Calculated properties

clean TiN(100) surface, reaction Ru(tmm)(CO)3 → Ru(tmm)(CO)2* + CO* (Ru(tmm)(CO)3 = tricarbonyl(trimethylenemethane)ruthenium) at a full inhibitor layer of p-toluidine (bound by toluidine → C7H8N* + ½ H2; 5.6 per nm²), less one molecule per cell,, cell footprint 1.78 nm², gas pressure set to 10 Pa | transition-state theory on rev-vdW-DF2//r²SCAN+rVV10 (remark: not checked against measurements; from a constrained structure, not a true saddle; its electronic state is in doubt; the final products' energy is unknown; with estimated vibrations) | log10 of the net rate per site in s⁻¹ at 150 °C, for this reaction in the absence of competing ones -58.2 | log10 of the net rate per site in s⁻¹ at 250 °C, for this reaction in the absence of competing ones -47.5 | log10 of the net rate per site in s⁻¹ at 350 °C, for this reaction in the absence of competing ones -40.3
clean ruthenium (0001) surface, reaction C7H18NSi* + H2O → SiMe3(NEt2) + OH* at a full inhibitor layer of (diethylamino)trimethylsilane (bound by SiMe3(NEt2) → SiC7H18N* + ½ H2; 1.9 per nm²), supercell area of 1.57 nm² | optB88-vdW//r²SCAN+rVV10 (remark: r2SCAN+rVV10 missed its lab check on layers' densities and losses) | ΔETS (vs. separated reactants) 0.63 eV | ΔE_rxn (separated reactants → adsorbed products) -0.62 eV
amorphous Si3N4 with 4.3 NH2 and 4.3 NH per 100 Å² of surface, reaction N-H* + Ir(acac)3 → N-Ir(acac)2* + Hacac (Ir(acac)3 = tris(acetylacetonato)iridium), cell footprint 2.33 nm², gas pressure set to 10 Pa | transition-state theory on ωB97M-V//r²SCAN+rVV10 (remark: r2SCAN+rVV10 missed its lab check on sticking probabilities; its edge-sharing tetrahedra may be unusually reactive; one patch of a glass that a learned potential made; the slab has a lower form) | Arrhenius activation energy for reaction from the adsorbed state (250 °C) 1.73 eV | log10 of the forward rate constant from the adsorbed state (s⁻¹) at 250 °C -4.6 | log10(k_rev/s⁻¹) at 250 °C 4.8 | base-10 logarithm of the reactive sticking coefficient, 250 °C -13.5
a-HfO2 (6.7 OH/nm²), reaction CoCp(CO)2 → Co(CO)2* + C5H5* (CoCp(CO)2 = dicarbonyl(cyclopentadienyl)cobalt), cell footprint 1.19 nm², gas pressure set to 10 Pa | transition-state theory on HSE06-D3(BJ)//r²SCAN+rVV10 (remark: r2SCAN+rVV10 missed its lab check on sticking probabilities; a lower path may exist; one patch of a glass that a learned potential made; the saddle may be that of another motion; with estimated vibrations) | log10 of the forward rate constant from the adsorbed state (s⁻¹) at 250 °C -7.2
hydroxylated wurtzite ZnO(0001), with 5.6 bridging OH per nm², HfCl4 adsorbed on a full inhibitor layer of (dimethylamino)trimethylsilane (bound by SiMe3(NMe2) + H* → SiC3H9* + C2H7N; 2.8 per nm²), less one molecule per cell,, 1.44 nm² cell | transition-state theory on ωB97M-V//r²SCAN+rVV10 (remark: not checked against measurements; the polar slab has an unscreened field; with estimated vibrations) | molecular desorption activation energy from the local Arrhenius slope at 250 °C 3.72 eV | log10 of the first-order rate constant for molecular desorption in s⁻¹ at 150 °C -26.3 | log10 of the first-order rate constant for molecular desorption in s⁻¹ at 250 °C -17.9 | log10 of the first-order rate constant for molecular desorption in s⁻¹ at 350 °C -12.1
hydrogen-passivated Si0.5Ge0.5(100)-(2×1) surface with a single H on every dimer atom, reaction PH2(tBu) → PH(tBu)* + H* (PH2(tBu) = (tert-butyl)phosphine), cell footprint 1.22 nm², gas pressure set to 10 Pa | transition-state theory on HSE06-D3(BJ)//r²SCAN+rVV10 (remark: r2SCAN+rVV10 missed its lab check on sticking probabilities; one random arrangement of the alloy) | Arrhenius activation energy for reaction from the adsorbed state (250 °C) 0.84 eV | log10 of the forward rate constant from the adsorbed state (s⁻¹) at 250 °C 4.0 | log10(k_rev/s⁻¹) at 250 °C 4.0 | lg(rf / s⁻¹) per site, reverse reaction excluded, T = 250 °C -4.2
bare Mo(110), reaction [C4H7O]* + MoF6 → F* + [C4H7O]MoF5* at a full inhibitor layer of butanal (bound by butanal → C4H7O* + ½ H2; 5.9 per nm²), 1.54 nm² cell, gas at 10 Pa | transition-state theory on r²SCAN+rVV10 (remark: not checked against measurements; each molecule is taken to wait as the bound ion; from a constrained structure, not a true saddle; other bonds change too; the adsorbed precursor is ionized, so this holds only at about one per cell; the top may be a constrained point on the way into the layer; with estimated vibrations) | log10 of the pre-exponential factor for the reaction from the adsorbed state in s⁻¹ at 400 °C 12.7 | log10 of the forward rate constant from the adsorbed state (s⁻¹) at 400 °C 2.5
clean cobalt (0001) surface, tricarbonyl(1,3-cyclohexadiene)ruthenium adsorbed, supercell area of 0.84 nm² | transition-state theory on r²SCAN+rVV10 | molecular desorption activation energy from the local Arrhenius slope at 250 °C 2.81 eV | log10 of the frequency factor for molecular desorption in s⁻¹ at 250 °C 20.4 | log10 of the first-order rate constant for molecular desorption in s⁻¹ at 150 °C -13.1 | log10 of the first-order rate constant for molecular desorption in s⁻¹ at 250 °C -6.7 | log10 of the first-order rate constant for molecular desorption in s⁻¹ at 350 °C -2.3 | log10 of the first-order rate constant for molecular desorption in s⁻¹ at 450 °C 0.8
clean tungsten (110) surface, tetrakis(dimethylamido)hafnium adsorbed on a full inhibitor layer of FC6H4NH2 (bound by FC6H4NH2 → C6H5NF* + ½ H2; 2.7 per nm²), less one molecule per cell,, supercell area of 1.48 nm² | r²SCAN+rVV10 (remark: not checked against measurements) | molecular adsorption energy, E(surface + molecule) − E(surface) − E(molecule) -1.17 eV
amorphous MoO3 with 4.1 OH per nm² (a model of molybdenum's native oxide), reaction [C5H4N]H* + MoCl5 → [C5H4N]MoCl4* + HCl at a full inhibitor layer of pyridine (bound by pyridine → C5H4N* + H*; 2.0 per nm²), 1.46 nm² cell | rev-vdW-DF2//r²SCAN+rVV10 (remark: not checked against measurements; may be too low, as electrons probably enter the slab's coarsely sampled conduction band; one patch of a glass that a learned potential made) | reaction energy from the separated reactants to the separated products -1.67 eV
a-SiO2 (4.1 OH/nm²), reaction C10H23OSi* + H* → C10H24OSi at a full inhibitor layer of (dimethylamino)dimethyl(octyl)silane (bound by SiMe2(nOct)(NMe2) + H* → SiC10H23* + C2H7N; 2.8 per nm²), supercell area of 1.45 nm² | rev-vdW-DF2//r²SCAN+rVV10 (remark: r2SCAN+rVV10 missed its lab check on layers' densities and losses; one patch of a glass that a learned potential made; the slab has a lower form) | E_rxn, adsorbed final state 1.70 eV | overall reaction energy to the desorbed, non-interacting products 2.84 eV | energy cost of desorbing the volatile by-product 1.14 eV
bare Ru(0001) versus bare a-HfO2, initial uptake of tricarbonyl(2,3-dimethylbutadiene)ruthenium with no inhibitor, precursor partial pressure 10 Pa | transition-state theory on rev-vdW-DF2//r²SCAN+rVV10 (no better than guessing on published processes) (remark: this method missed its lab check on sticking probabilities; first steps on ideal surfaces, not a film's selectivity; one patch of a glass that a learned potential made; the limits are for a further step that takes 1 s or no time; this approach missed its lab check on selectivity; uptake on Ru(0001) may be too high) | lower bound of the common logarithm of the ratio of the uptake rate on Ru(0001) to that on clean HfO2 at 150 °C 2.6 | lower bound of the common logarithm of the ratio of the uptake rate on Ru(0001) to that on clean HfO2 at 250 °C 3.5 | lower bound of the common logarithm of the ratio of the uptake rate on Ru(0001) to that on clean HfO2 at 350 °C 4.0 | upper limit of log10 of the uptake rate on Ru(0001) over that on bare HfO2 at 150 °C 7.9 | upper limit of log10 of the uptake rate on Ru(0001) over that on bare HfO2 at 250 °C 10.4 | upper limit of log10 of the uptake rate on Ru(0001) over that on bare HfO2 at 350 °C 9.8
clean copper (111) surface, reaction Ru(tmm)(CO)3 → Ru(tmm)(CO)2* + CO* (Ru(tmm)(CO)3 = tricarbonyl(trimethylenemethane)ruthenium) at a full inhibitor layer of benzenethiol (bound by PhSH → C6H5S* + ½ H2; 5.4 per nm²), cell footprint 1.48 nm², gas pressure set to 10 Pa | transition-state theory on r²SCAN+rVV10 (remark: not checked against measurements; a surface atom is drawn up, over an unknown barrier; from a constrained structure, not a true saddle; the final products' energy is unknown; with estimated vibrations) | log10 of the net rate per site in s⁻¹ at 150 °C, for this reaction in the absence of competing ones -35.1 | log10 of the net rate per site in s⁻¹ at 250 °C, for this reaction in the absence of competing ones -28.6 | log10 of the net rate per site in s⁻¹ at 350 °C, for this reaction in the absence of competing ones -24.1
amorphous InGaZnO4 with 6.9 OH per nm², bis(cyclopentadienyl)ruthenium adsorbed, 1.16 nm² cell, gas at 10 Pa | transition-state theory on ωB97M-V//r²SCAN+rVV10 (remark: not checked against measurements; one patch of a glass that a learned potential made; the slab has a lower form) | log10(equilibrium coverage) of the molecularly adsorbed species at 250 °C, as a fraction of sites and with reactions neglected -3.6
wurtzite CoO(0001) with 5.7 bridging OH per nm² (a model of native cobalt oxide), reaction Ru(tmm)(CO)3 → Ru(tmm)(CO)2* + CO (Ru(tmm)(CO)3 = tricarbonyl(trimethylenemethane)ruthenium) at a full inhibitor layer of butylphosphonic acid (bound by BuPO3H2 → PC4H10O3* + H*; 2.8 per nm²), less one molecule per cell,, supercell area of 1.40 nm² | HSE06-D3(BJ)//r²SCAN+rVV10 (remark: not checked against measurements; an unconfirmed saddle) | ΔETS (vs. separated reactants) 0.87 eV | surface reaction barrier starting from the adsorbed state 1.85 eV | transition-state energy difference between the inhibited and uninhibited surfaces (inhibited − uninhibited, each at its best site) -0.32 eV
disordered RuO2 layer on Ru(0001), with 3.8 OH per nm² (a model of ruthenium's native oxide), reaction C6H6N* + H2O → aniline + OH* at a full inhibitor layer of aniline (bound by aniline + OH* → C6H6N* + H2O; 3.8 per nm²), cell footprint 1.57 nm², gas pressure set to 10 Pa | transition-state theory on r²SCAN+rVV10 (remark: this method missed its lab check on layers' densities and losses; a higher saddle may lie on the way; one patch of a glass that a learned potential made) | base-10 logarithm of the reactive sticking coefficient, 250 °C -5.7
H-Si(100) (2×1, singly terminated dimer atoms) relative to a-HfO2 at a surface OH coverage of 6.7 nm⁻², initial uptake of MoO2Cl2 with no inhibitor, precursor partial pressure 10 Pa | transition-state theory on r²SCAN+rVV10 (no better than guessing on published processes) (remark: this method missed its lab check on sticking probabilities; first steps on ideal surfaces, not a film's selectivity; one patch of a glass that a learned potential made; the limits are for a further step that takes 1 s or no time; this approach missed its lab check on selectivity; uptake on H-terminated Si may be too low) | lower limit of log₁₀[r_uptake(H-terminated Si)/r_uptake(HfO2)] at 250 °C -10.8 | lower limit of log₁₀[r_uptake(H-terminated Si)/r_uptake(HfO2)] at 400 °C -9.2 | lower limit of log₁₀[r_uptake(H-terminated Si)/r_uptake(HfO2)] at 550 °C -8.1 | upper limit of log10 selectivity (ratio of uptake rates) for H-terminated Si over HfO2 at 250 °C -7.9 | upper limit of log10 selectivity (ratio of uptake rates) for H-terminated Si over HfO2 at 400 °C -7.1 | upper limit of log10 selectivity (ratio of uptake rates) for H-terminated Si over HfO2 at 550 °C -6.5
AlN(0001), with NH2 on three in four of the top Al atoms and NH3 on the rest, carrying the product of N-H* + Ru(cymene)(chd) → N-Ru(cymene)(chd·H)*, reaction Ru(cymene)(chd·H)* + H2 → Ru(chd·H)(H2)* + cymene (with the co-reactant's H-H bond parted), cell footprint 1.00 nm², gas pressure set to 10 Pa | transition-state theory on HSE06-D3(BJ)//r²SCAN+rVV10 (remark: not checked against measurements; the polar slab has an unscreened field; the precursor's own reaction is doubtful; the reference surface relaxed to a lower form) | Ea for desorption of the gaseous product (Arrhenius, 250 °C) 0.68 eV | log10 of the first-order rate constant for desorption of the gaseous product in s⁻¹ at 250 °C 10.8
H-Si(100) (2×1, singly terminated dimer atoms) relative to a-SiO2 at a surface OH coverage of 4.1 nm⁻², initial uptake of bis(tert-butylimido)bis(dimethylamido)molybdenum with no inhibitor, precursor partial pressure 10 Pa | transition-state theory on rev-vdW-DF2//r²SCAN+rVV10 (no better than guessing on published processes) (remark: this method missed its lab check on sticking probabilities; first steps on ideal surfaces, not a film's selectivity; one patch of a glass that a learned potential made; the limits are for a further step that takes 1 s or no time; the slab has a lower form; this approach missed its lab check on selectivity; uptake on H-terminated Si may be too high; uptake on SiO2 may be too high) | lower limit of log₁₀[r_uptake(H-terminated Si)/r_uptake(SiO2)] at 150 °C -5.8 | upper limit of log10 selectivity (ratio of uptake rates) for H-terminated Si over SiO2 at 150 °C -4.7
bare cubic TaN(100), distorted, reaction Ru(EtCp)2 → C14H17Ru* + H* (by C-H scission, with the H going to the surface's N; Ru(EtCp)2 = bis(ethylcyclopentadienyl)ruthenium), 1.54 nm² cell, gas at 10 Pa | transition-state theory on optB88-vdW//r²SCAN+rVV10 (remark: r2SCAN+rVV10 missed its lab check on sticking probabilities; a structure isn't fully relaxed; its electronic state is in doubt; the ideal slab's distortion is peculiar to this cell; the product can fall back, so it assumes a further step that takes 1 s; with estimated vibrations) | log10 of the net rate per site in s⁻¹ at 150 °C, for this reaction in the absence of competing ones -12.6 | log10 of the net rate per site in s⁻¹ at 250 °C, for this reaction in the absence of competing ones -12.8 | log10 of the net rate per site in s⁻¹ at 350 °C, for this reaction in the absence of competing ones -12.9 | log10 of the net rate per site in s⁻¹ at 450 °C, for this reaction in the absence of competing ones -12.9
bare Mo(110) versus β-Si3N4(0001) with 6.0 Si-H and 6.0 NH per nm², initial uptake of MoCl5 with no inhibitor, precursor partial pressure 10 Pa | transition-state theory on r²SCAN+rVV10 (no better than guessing on published processes) (remark: this method missed its lab check on sticking probabilities; first steps on ideal surfaces, not a film's selectivity; this approach missed its lab check on selectivity; uptake on H-terminated Si3N4 is rough; uptake on Mo(110) may be too high) | log₁₀ of the Mo(110)-to-H-terminated Si3N4 uptake rate ratio at 400 °C 8.8 | log₁₀ of the Mo(110)-to-H-terminated Si3N4 uptake rate ratio at 550 °C 7.9
(2×1)-reconstructed Si(100) with each dimer capped by one NH2 and one H (NH2 groups all on the same side of the row), reaction [C4H9S]* + Ru(tmm)(CO)3 → [C4H9S]Ru(tmm)(CO)2* + CO (Ru(tmm)(CO)3 = tricarbonyl(trimethylenemethane)ruthenium) at a full inhibitor layer of butanethiol (bound by BuSH + NH2* → C4H9S* + NH3; 3.4 per nm²), less one molecule per cell,, cell footprint 1.18 nm², gas pressure set to 10 Pa | transition-state theory on r²SCAN+rVV10 (remark: not checked against measurements; an unconfirmed saddle; the separated products may be too high; with estimated vibrations) | log10 of the net rate per site in s⁻¹ at 150 °C, for this reaction in the absence of competing ones -16.4 | log10 of the net rate per site in s⁻¹ at 250 °C, for this reaction in the absence of competing ones -13.3 | log10 of the net rate per site in s⁻¹ at 350 °C, for this reaction in the absence of competing ones -11.1
bare β-Mo2N(001), tetrakis(dimethylamido)hafnium adsorbed, 1.44 nm² cell | rev-vdW-DF2//r²SCAN+rVV10 (remark: not checked against measurements; its electronic state is in doubt; r2SCAN+rVV10's magnetism here may be an artefact; the slab has a lower form) | molecular adsorption energy, E(surface + molecule) − E(surface) − E(molecule) -3.51 eV
Cu2O(100) with 5.6 bridging OH/nm² (model of native copper oxide), HfCl4 adsorbed on a full inhibitor layer of 3-hexyne (bound by hexyne + H* → C6H11*; 2.8 per nm²), supercell area of 1.43 nm² | r²SCAN+rVV10 (remark: it binds more strongly between the inhibitors) | closest Cl···Cu contact, Cl of the molecule to Cu of the surface 2.60 Å | closest Hf···O contact, Hf of the molecule to O of the surface 2.12 Å | vertical distance of the precursor's Hf above the undisturbed layer's highest heavy atom -2.0 Å | q_Bader of the adsorbed molecule -0.10 e
m-ZrO2(-111) hydroxylated with 4.5 bridging OH nm⁻², tetrakis(dimethylamido)zirconium adsorbed on a full inhibitor layer of aniline (bound by aniline + OH* → C6H6N* + H2O; 2.3 per nm²), supercell area of 1.33 nm² | optB88-vdW//r²SCAN+rVV10 (remark: not checked against measurements) | molecular adsorption energy, E(surface + molecule) − E(surface) − E(molecule) -1.24 eV
H-capped germanium (100)-(2×1) surface, one H on each atom of the dimers, Si2H6 adsorbed, supercell area of 1.28 nm² | transition-state theory on r²SCAN+rVV10 (remark: not checked against measurements) | molecular desorption activation energy from the local Arrhenius slope at 250 °C 0.26 eV | log10 of the frequency factor for molecular desorption in s⁻¹ at 250 °C 15.5 | log10 of the first-order rate constant for molecular desorption in s⁻¹ at 150 °C 12.4 | log10 of the first-order rate constant for molecular desorption in s⁻¹ at 250 °C 13.0
clean rhodium (111) surface, reaction Ru(EtCp)2 → C14H17Ru* + H* (by C-H scission; Ru(EtCp)2 = bis(ethylcyclopentadienyl)ruthenium) at a full inhibitor layer of (dimethylamino)trimethylsilane (bound by SiMe3(NMe2) → SiC5H14N* + ½ H2; 2.0 per nm²), cell footprint 0.99 nm², gas pressure set to 10 Pa | transition-state theory on rev-vdW-DF2//r²SCAN+rVV10 (remark: not checked against measurements; assumes that the H is carried off; crowded by its periodic images; its electronic state is in doubt; r2SCAN+rVV10's magnetism here may be an artefact; with estimated vibrations) | log10 of the net rate per site in s⁻¹ at 150 °C, for this reaction in the absence of competing ones -1.3 | log10 of the net rate per site in s⁻¹ at 250 °C, for this reaction in the absence of competing ones -1.3 | log10 of the net rate per site in s⁻¹ at 350 °C, for this reaction in the absence of competing ones -1.3